Computed values

An O atom (bonded to 2 Ga and 2 Zn; to 1 Ga and 2 Zn without the defect; 3.14 Å from the defect) at interstitial H (charge -1; as a hydroxyl; nearest metals Ga at 2.4 Å, Zn at 2.7 Å, Ga at 2.7 Å, Ga at 3.0 Å and Zn at 3.1 Å) in a-Ga-Zn-O (cation ratio Ga:Zn = 2:1) was studied in r²SCAN (remark: such values missed their lab check; a learned potential made the glass; metals trap two of the electrons), where its ¹⁷O quadrupolar coupling constant C_Q equals 2.35 MHz and its EFG tensor asymmetry equals 0.56.

Within HISS, H interstitial in amorphous In-Sn-O (In:Sn = 5:1) (independent structural model 5 with 155 atoms) (remark: a learned potential made the glass; the activation energy is too high, to judge by measurements on In-Ga-Zn oxides) is found to have a percolation threshold energy for long-range hopping above the most stable site, charge state +1 of 1.57 eV.

Within HSE06-D3(BJ)//r2SCAN+rVV10, the etch step (*Ge)(*GeH)GeBr2 + Br2(g) → (*Ge)GeBr3 + *GeHBr (Br2 breaking the Ge-Ge chain bond; once the site has reacted with 1 HBr) on Ge(110):H with one H per top Ge (1.36 nm^2 surface supercell) (remark: not checked against measurements; other bonds change too) is found to have a reaction energy ΔE_r from the isolated reactants to the product of -1.94 eV.

Within r2SCAN ΔSCF, a Zn atom (neighbours O at 1.94, 1.95, 2.05 and 2.39 Å; H at 1.67 Å; nearest metal Zn at 2.93 Å; 1.67 Å from the defect) at interstitial H (charge -1; as H on metal; nearest metals Zn at 1.7 Å, Ga at 2.0 Å, In at 2.2 Å, In at 2.3 Å and Zn at 2.9 Å) in non-crystalline In–Ga–Zn oxide with [In]:[Ga]:[Zn] = 2:3:1 (remark: not checked against measurements; a learned potential made the glass; usually not the lowest form at this charge; without the cell's charged background, about 0.2 eV higher per unit of positive charge) is found to have a zinc 2p core-level binding energy minus its mean value in the film without defects of -0.30 eV.

a 180°-twisted heterobilayer of MgBr2 atop SnSe2 with the stacking sequence AbC AcB (stacking notation starts at the bottom, capitals mark anions, common in-plane lattice imposed on the layers) was studied in LDA (remark: not checked against measurements), where its vertical distance between the nearest atomic planes of adjacent layers equals 3.096 Å, its potential step (top vacuum minus bottom vacuum) equals 174.9 mV, its interlayer C-mode frequency (rigid-layer approximation) equals 14.8 cm^-1 and its layer-breathing phonon frequency with the layers treated as rigid equals 29.4 cm^-1.

Within LC-ωPBE-D3(BJ)/SMD//B3LYP-D4, the Ti-O cleavage reaction in the wet etch of Ti silicate by aqueous HF2⁻ (model cluster TiF3-OSi(OH)3) (3 additional explicit H₂O, etchant at 1 mol L⁻¹, path starting with binding of the new group at the metal center) (remark: this method missed its lab check; in ωB97M-V/SMD it lies below a neighboring minimum, so is no barrier from that side; includes the metal's uptake of water; the metal may hold too few waters; forms with a further bridge, which can be much lower, were left out) is found to have a relative Gibbs energy of the third transition state (hydrogen transfer, 25 °C, separated reactants = 0) of -74.5 kJ/mol.

An O atom (bonded to 3 Ga; 2.90 Å from the defect) at interstitial H (charge +1; as a hydroxyl; nearest metals Ga at 2.4 Å, Ga at 2.5 Å, Ga at 2.7 Å, Ga at 3.1 Å and Ga at 3.4 Å) in amorphous Ga-Zn oxide (Ga:Zn = 5:1) was studied in r²SCAN (remark: such values missed their lab check; a learned potential made the glass; includes a lasting rearrangement of the glass), where its ¹⁷O quadrupolar coupling constant C_Q equals 5.32 MHz and its EFG tensor asymmetry equals 0.58.

AlF2I on aluminum-terminated D0₂₃-structured ZrAl3(110) was studied in rev-vdW-DF2, where its change in zero-point vibrational energy (ZPVE) upon adsorption equals 0.01 eV, its q_ads (Bader) equals -1.26 e, its change in work function due to adsorption of one adsorbate per 1.47 nm² equals 0.31 eV and its maximum harmonic vibrational wavenumber of the adsorbate equals 494 cm^-1.

the gas-phase protolysis MoOCl2I2 + HI → MoOClI3 + HCl was studied in ωB97X-D3(BJ), where its S(TS) − S(separated reactants) at 298 K and 1 bar on the singlet spin surface equals -161.7 J/(mol K) and its zero-point energy correction to the activation enthalpy from separated reactants (singlet pathway) equals 0.6 kJ/mol.

A B atom (in B2H6; bonded to 3 H, and to O and 2 Mg of the surface) of reacted B2H6 (rearranged) on bare, unpassivated (100) MgO (adsorbed at a surface density of 0.71 × 10¹⁴ per cm²) was studied in HSE06 ΔSCF on r2SCAN+rVV10 geometries (remark: not checked against measurements; other products may be lower), where its B 1s core-level shift (CLS) from the line of B with bonds to 4 H and to B in gas-phase B2H6 equals -1.86 eV.

Within r2SCAN with semicore states, an In atom (bonded to 4 O at 1.99 to 2.18 Å) in amorphous form of In2O3 (quenched, defect-free, sample ID 5) (remark: such values missed their lab check, which had only other elements; a learned potential made the glass) is found to have a quadrupole coupling constant C_Q of ¹¹⁵In of -288 MHz.

The reaction H(surface) + 1/2 Br2(g) → Br(surface) + 1/2 H2(g) on 4H-SiC(000-1), with one H on each top C atom, after replacing 9.2 H per nm² by Br (0.98 nm² cell) was studied in HSE06//r2SCAN+rVV10 (remark: r2SCAN+rVV10 missed its lab check on metals; a rebuilt layer, which a real surface needn't reach; on the hexagonally stacked one of this polytype's two terraces), where its mean differential reaction energy over the range from zero to this coverage equals 1.07 eV.

Within HSE06 ΔSCF on r2SCAN geometries, an O atom (of a hydroxyl; neighbours Zn at 1.98 Å (which has 4 O), Zn at 2.12 Å (5 O), In at 2.21 Å (6 O); H at 1.026 Å; 1.03 Å from the defect) at interstitial H (charge +1; as a hydroxyl; nearest metals Zn at 2.5 Å, Zn at 2.5 Å, In at 2.7 Å, In at 2.7 Å and In at 2.8 Å) in a-In-Zn-O (cation ratio In:Zn = 5:1) (remark: a learned potential made the glass; without the cell's charged background, about 0.2 eV higher per unit of positive charge) is found to have an oxygen 1s core-level binding energy minus its mean value in the film without defects of 1.14 eV.

Si-Si bond cleavage in SiF3-SiH2F (a cluster model of silicon) by HF in aqueous solution (plus 3 explicit H2O, etchant conc. 1 M, proceeding associatively) was studied in ωB97M-V/SMD//B3LYP-D4 (remark: this method missed its lab check), where its in vacuo electronic energy contribution to the free energy of activation at 25 °C equals 200.7 kJ/mol, its continuum solvation correction ΔΔG_solv to the free-energy barrier at 25 °C equals -97.5 kJ/mol, its ZPE contribution to ΔG‡ at 25 °C equals -6.0 kJ/mol, its thermal enthalpy contribution to the Gibbs free energy of activation at 25 °C equals -3.2 kJ/mol and its entropic contribution (−TΔS‡) to the Gibbs free energy of activation at 25 °C equals 6.2 kJ/mol.

Within DD-RSH-CAM, a Mg atom occupying a Zn lattice site (MgZn) in zincblende ZnS is found to have a sole stable charge state of 0.00 e.

the dissociation of adsorbed N2H4 into 2 adsorbed NH2 on Ru(10-15) at a Cp precoverage of 1.8 nm⁻² (cell cross-section 1.69 nm^2) was studied in harmonic transition-state theory on rev-vdW-DF2 (remark: this method missed its lab check on clean surfaces' barriers), where its log10 of the rate constant of the forward reaction in s⁻¹ at 200 °C equals 11.7, its log10 of the rate constant of the forward reaction in s⁻¹ at 300 °C equals 12.0, its log10 of the rate constant of the forward reaction in s⁻¹ at 400 °C equals 12.2 and its log₁₀(k_−1/s⁻¹), reverse step, per site with θ = 1 for each reacting adsorbate, T = 300 °C equals -9.7.

Ag randomly substituted for Ta in cubic Ta (space group Im-3m, no. 229) (concentration of 12.0 per 100 host sites, no thermal vibrations, isotropic average) was studied in LDA + Kubo-Greenwood on PBEsol geometries, where its residual electrical resistivity equals 56.1 uOhm cm and its ratio of residual resistivity ρ_0 to defect content equals 4.7 μΩ cm per % of sites.

P-4m2 InAlP2 doped with 1.4×10^21 cm^-3 O on P sites (6.25% substitution) (atomically ordered alloy, neutral dopants on a regular lattice, r2SCAN cell of the dopant-free crystal, SOC off) was studied in HSE06 on r2SCAN geometries (remark: not checked against measurements), where its supercell magnetic moment per dopant atom equals 1 Bohr magnetons, its O magnetic moment equals 0.07 Bohr magnetons and its magnetization on the sites adjacent to O equals 0.24 Bohr magnetons.

An Os interstitial (Os_{i}) in hexagonal vanadium aluminum carbide (V2AlC) (space group P6_3/mmc, no. 194) was studied in RPBE on r2SCAN geometries (remark: not checked against measurements), where its Os defect formation energy (reference: elemental bulk Os) equals 3.21 eV.

Within r²SCAN, C_Si near the nitrided SiO2/4H-SiC(11-20) heterointerface (6.8 Å deep in the 4H-SiC, measured from interface 1) (remark: one site in one model; shallow levels aren't counted) is found to have an energetically favoured defect charge q throughout the energy gap of 4H-SiC of 0.00 e.

Within RPBE//rev-vdW-DF2, Rh(100) with adsorbed RhCl(CO)2 (remark: the same calculation in rev-vdW-DF2 missed its lab check; some starts fell apart, so it may be short-lived) is found to have an adsorption energy E_ads (negative = bound) of -2.44 eV and a formation energy w.r.t. Rh(s) + CH4(g) + H2O(g) + HCl(g) + H2(g) of 2.20 eV.

Within ωB97M-V/C-PCM//B3LYP-D4, S(O)2(OH)(OOH) + SiH(OH)2(SiH3) → H2SO4 + Si(OH)3(SiH3) (in water) (non-ionized species at 1 mol·L⁻¹ in pure water, solvent not modeled explicitly) (remark: checked against only a few measurements) is found to have a ΔG of reaction (25 °C) of -467.3 kJ/mol.

the reaction SiH3CH3* → SiH2CH3* + H* on Ni/Si-terminated NiSi(111) precovered with 1.9 (Cp) per nm² (1.54 nm² cell) was studied in optB88-vdW//rev-vdW-DF2 (remark: not checked against measurements; an adsorbed state may be short-lived), where its ΔE of reaction with adsorbates at infinite separation equals -1.22 eV.

Within r²SCAN, an O atom (bonded to 1 In, 1 Ga and 1 Zn; 3.23 Å from the defect) at interstitial H (charge +1; as a hydroxyl; nearest metals Ga at 2.5 Å, Ga at 2.5 Å, Zn at 2.6 Å, In at 2.7 Å and In at 2.7 Å) in non-crystalline In–Ga–Zn oxide with [In]:[Ga]:[Zn] = 2:1:2 (remark: not checked against measurements; a learned potential made the glass; includes a lasting rearrangement of the glass; without the cell's charged background, about 0.2 eV higher per unit of positive charge; with the core hole its sign may differ) is found to have an O 1s binding energy shift without final-state effects, relative to the O average in the defect-free film of -0.30 eV and an initial-state chemical shift of the O 1s XPS binding energy from the same atom's defect-free value of -0.03 eV.

The reaction H(g) → H(surface) on initially bare Si0.5Ge0.5(100)-p(2×2) with buckled dimers after adsorption of 13.1 H per nm² (1.23 nm^2 surface supercell) was studied in HSE06//r2SCAN+rVV10 (remark: r2SCAN+rVV10 missed its lab check on metals; a rebuilt layer, which a real surface needn't reach; one random arrangement of the alloy), where its mean differential reaction energy over the range from zero to this coverage equals -2.69 eV.

the gas-phase formation of Al(NH2)3 and HCl from Al(NH2)2Cl and NH3 by protonolysis was studied in ωB97X-D3(BJ), where its d(Al-Cl) for the reacting bond of reactant 1 equals 2.10 Å, its Mayer's bond order for the reacting aluminum-chlorine bond in the first-listed reactant equals 1.15, its Hirshfeld charge of Al in the first reactant equals 0.58 e, its bond distance d(H–N) (reactant 2, reacting bond) equals 1.01 Å and its second-reactant Mayer bond order for the H–N bond that undergoes reaction equals 1.00.

Within a mean-field microkinetic model on RPBE//rev-vdW-DF2 (worse than guessing on published processes), thermal ALD of Ir on Ir(100) from Ir(C2H4)2(acac), then HCOOH (doses: 10 Pa for 2 s then 100 Pa for 10 s, with 5 s purges, acac: acetylacetonate) (remark: this model missed its lab check; the precursor already loosens a ligand as it lands; the model has no sink for the precursor's carbon, so any that stays limits growth) is found to have a minimum ALD-window substrate temperature (50–400 °C scanned) of 300 °C.

Interstitial C next to a vacancy of Al in AuAl (space group P21/m) (vacancy on the 2e Al site whose nearest neighbor is Au at 2.59 Å, cell with β = 92°) was studied in PBEsol + defect scattering theory (remark: not checked against measurements; may depend on the cell's size; only metastable, as the same atoms are lower as a pair), where its average residual resistivity per at.% over crystal directions, dilute limit equals 38.9 μΩ cm per at.%.

Within HSE06-D3(BJ)//r2SCAN+rVV10 with a CCSD(T) cluster correction, the etch step (*N)2(*NH)Si(OH) + HF(g) + NH3(g) → (*N)(*NH)SiF(OH) + *NH + NH3(g) (HF breaking the Si-N back bond (to *N), with NH3 as the proton's relay) on β-Si3N4(0001) with a mixed termination of 6.0 OH nm⁻² and 6.0 NH nm⁻² (supercell cross-section 1.50 nm²) (remark: not checked against measurements; a better way to the gas may need less; the surface is metastable, as it has a lower form) is found to have a desorption energy of the gas-phase product of 0.29 eV.

An Y atom occupying a Si lattice site (YSi) in orthorhombic Si2CN4 (space group Aea2, no. 41) was studied in HSE06 (remark: the host's gap may be too narrow; not checked against measurements), where its (+3/0) level relative to the valence band maximum equals 0.72 eV, its (+3/0) level's depth below the conduction band minimum equals 5.07 eV, its (0/−1) level relative to the valence band maximum equals 0.80 eV and its (0/−1) level's depth below the conduction band minimum equals 4.98 eV.

Within G0W0@ωB97X-D3(BJ)//ωB97X-D3(BJ), gaseous In(NMe2) (name: (dimethylamido)indium) (remark: not checked against measurements) is found to have a binding energy of occupied level 2, counted from the highest, with levels of like energy grouped of 8.5 eV, a binding energy of occupied level 3, counted from the highest, with levels of like energy grouped of 12.0 eV, a binding energy of occupied level 4, counted from the highest, with levels of like energy grouped of 12.7 eV, a binding energy of occupied level 5, counted from the highest, with levels of like energy grouped of 13.5 eV, a binding energy of occupied level 6, counted from the highest, with levels of like energy grouped of 14.6 eV and a binding energy of occupied level 7, counted from the highest, with levels of like energy grouped of 15.0 eV.

A C atom (in C4H13N2OTi; bonded to 3 H and N; one of 4 alike) of the adsorbed product of the step O-Ti(NMe2)3* + H2O → O-Ti(NMe2)2(OH)* + HNMe2 (earlier: Ti(NMe2)4 binds at O-H and loses NMe2 as HNMe2) on hexagonal La2O3(0001) hydroxylated to 10.0 OH groups/nm² (adsorbed at a surface density of 0.83 × 10¹⁴ per cm²) was studied in PBEsol ΔSCF on r2SCAN+rVV10 geometries (remark: its lab check passed, but had no case like this; one of several forms of this termination; the surface is metastable, as it has a lower form; the product may have lower forms; a little less sure, as it converged slowly), where its C 1s binding energy (referenced to the vacuum level of the adsorbate-free surface, calibrated to one measured line) equals 289.38 eV.